First-principles data

formula, system, functional, reciprocal of the direction-averaged inverse hole effective mass [m_0]
CdI2, "sheet, -2% biaxial strain in its plane", WC, 0.642